Computed values

- α-quartz SiO2 (space group P3221), B on Si's site next to Hf on Si's site, charge 0, spin 1/2, about C1 symmetry, nucleus: Si with 4 O at 1.60 to 1.61 Å, 4.26 Å from the atom with the most spin: PBEsol on HSE06 geometries (remark: the isotropic part lacks core polarization) isotropic hyperfine interaction with the ²⁹Si nucleus -1.74 MHz, silicon-29 dipolar hyperfine coupling constant (A∥ − A_iso)/2 -0.28 MHz
- 4H-SiC (P63mc) doped with selenium to 1.3×10²¹ cm⁻³ (2.78% of the silicon sites), periodic array of neutral dopants, site beside 4 C (quasi-cubic), at the undoped r2SCAN lattice, site symmetry 3m, no spin-orbit coupling: r²SCAN (remark: not checked against measurements; another form is close in energy, and other methods may prefer it; one dopant per cell can't show mixed charge states) number of free carriers per dopant atom in the host bands 0.00
- SiH2(NHtBu)2 adsorbed on a free monolayer of WS2, coverage 0.72 per nm², intact: r2SCAN+rVV10 d_min(H_ads···S_surf), nonbonded 2.79 Å
- RhSi (space group Pnma), P trapped at a vacancy of Rh, P next to 5 Rh and 3 Si, one Si atom moved from its own site to a site of Rh, including the vacancy's formation, P taken from P2 gas, removed Rh referred to the pure element: r2SCAN+rVV10 on rescaled r2SCAN geometries (remark: not checked against measurements) E_sol (no ZPE) 1.96 eV, solution energy E_sol with r²SCAN ZPE 2.00 eV
- Ge vacancy near the interface of HfO2/SiO2 on Si0.75Ge0.25(001) strained in-plane to Si, 7.3 Å into the Si0.75Ge0.25 from interface 4, the lower (001) face of Si0.75Ge0.25 against SiO2, at a site bonded to 1 Ge + 3 Si: HSE (remark: one site in one model; one charge is only metastable; a nearby site is lower; a lower state of another sort isn't counted; the defect moves or rebonds away from this site; not converged with the cell's size; this method missed its lab check; includes rebonding) ε_vert(+1→0) − E_VBM(Si0.75Ge0.25) 0.33 eV, ionic relaxation energy in charge state 0 after a vertical transition from charge state +1 0.37 eV, ε_vert(0→+1) − E_VBM(Si0.75Ge0.25) -0.23 eV, ionic relaxation energy in charge state +1 after a vertical transition from charge state 0 0.19 eV, mass-weighted distortion ΔQ (+1/0) 10.1 amu^½ Å
- P21/c ZrO2 with 6.25% of the cations replaced by Ce, clamped to the polar phase's (001) plane at +3% biaxial strain, in its own lowest orientation, one quasi-random Zr30Ce2O64 cell: HSE06 on r2SCAN+rVV10 geometries (remark: not checked against measurements) total energy difference with respect to the Pca2_1 ferroelectric film -116.1 meV per formula unit
- an O vacancy with added N near the interface of orthorhombic HfO2(100) on amorphous SiO2, 0.7 Å into the orthorhombic HfO2 from interface 1: TASK (remark: one site in one model; the defect moves or rebonds away from this site; includes a wider rearrangement of the stack; the same calculation in HSE06 missed its lab check) E(+3/+2) − E_v, orthorhombic HfO2 1.52 eV
- N-doped Si3Ge (P-4m2, 1.56% of Ge sites substituted, 1.9×10²⁰ cm⁻³), ordered alloy, periodic array of neutral dopants, at the undoped r2SCAN lattice, a competing form, site symmetry -42m: r²SCAN (remark: not checked against measurements) energy relative to the preferred form with site symmetry m 0.30 eV, mean N nearest-neighbour bond length 2.034 Å, distance of N from the ideal lattice position 0.00 Å
- monoclinic hafnium oxide (space group #14), pair made of oxygen-site sulfur and hafnium-site strontium (S_O–Sr_Hf), charge +2, at a 3-fold site of O, C1 symmetry: HSE06 at r2SCAN's lattice ⟨d(S–O)⟩ over 2 O neighbors of the defect S 1.630 Å
- aqueous oxidation of the Si-H bond of Si-H on the dimer of a nine-atom cage cut from Si(100) and capped with H (a cluster model of silicon) by H2O2 with HF, 3 further explicit waters, etchant at 1 mol/L, its parts already together, one-step oxidation: PBE0-D3(BJ)/SMD//B3LYP-D4 (remark: this method missed its lab check; the change with temperature is unreliable) per-bond log10 TST rate (rate in s⁻¹) for 1 M preassociated etchant at T = 80 °C -7.1
- Co/Cu(100) (single Co adatom, 0.25 ML Cl): r2SCAN+rVV10 (remark: this method missed its lab check on metal adatoms; the added element's arrangement is assumed) adsorption energy referenced to the isolated gas-phase atom (negative if bound) -3.695 eV
- antipolar orthorhombic (Pbca) Hf0.5Zr0.5O2 with Y on 12.5% of the cation sites and compensating vacancies on 3.12% of the O sites, clamped to the polar phase's (111) plane at +2% biaxial strain, in its own lowest orientation, one quasi-random Hf14Zr14Y4O62 cell: r2SCAN+rVV10 mean Bader charge on Y atoms 2.25 e, mean Bader charge on Hf atoms 2.73 e, mean Bader charge on Zr atoms 2.68 e, mean Bader charge on O atoms -1.37 e